3-atom manganese cluster adsorbed on the α-cristobalite SiO2(101) surface bearing 2.4 trimethylsiloxy and 2.4 OH groups per nm², most stable 3D or vertical isomer by r²SCAN+rVV10 (remark: may include a change of the surface itself; an atom lies within the surface; its magnetic state differs between methods) → shortest Mn-Mn distance within the cluster 2.72 Å, shortest distance to a surface O atom 2.22 Å, net Bader charge on the cluster 0.34 e, net Hirshfeld spin moment on the cluster 14.8 μB, adhesion energy against the free cluster frozen in this shape (positive if bound) 0.90 eV
adsorbed manganese cluster of 3 atoms on clean ZrN(100), most stable 3D or vertical isomer by r²SCAN+rVV10 → shortest Mn-Mn distance within the cluster 2.53 Å, shortest distance to a surface N atom 1.97 Å, net Bader charge on the cluster -0.26 e, net Hirshfeld spin moment on the cluster 3.7 μB, adhesion energy against the free cluster frozen in this shape (positive if bound) 5.25 eV